Simulation summary

| Compound | Symmetry | Functional | Volume [Å³ per atom] |
|---|---|---|---|
| MgAl3 | No. 166 | DFT (PBEsol) | 17.6 |
| Au2Al3 | No. 164 | r2SCAN+rVV10 | 17.5 |